Computed values

Crystal	System	Method	Remark	Result
gaseous P(OH)2	name: dihydroxophosphorus	PBE0-D3(BJ)//ωB97X-D3(BJ)	not checked against measurements	vertical ionisation energy (VIE) 7.73 eV; adiabatic ionization potential 7.25 eV
gaseous TiCl2(NMe2)	name: dichloro(dimethylamido)titanium	B2GP-PLYP-D3(BJ)//ωB97X-D3(BJ)	not checked against measurements	vertical ionisation energy (VIE) 7.44 eV; adiabatic ionization potential 7.35 eV; vertical first electron affinity 0.67 eV; electron affinity (adiabatic) 1.06 eV; first VDE of the corresponding monoanion 1.43 eV
gaseous NbI4	name: niobium tetraiodide	CCSD(T)//ωB97X-D3(BJ)	not checked against measurements	vertical ionisation energy (VIE) 6.92 eV; adiabatic ionization potential 7.04 eV; electron affinity (adiabatic) 2.95 eV
gaseous BOBr	name: bromooxoboron	CCSD(T)//ωB97X-D3(BJ)	not checked against measurements	vertical ionisation energy (VIE) 12.24 eV; adiabatic ionization potential 12.17 eV; electron affinity (adiabatic) 0.41 eV; first VDE of the corresponding monoanion 2.06 eV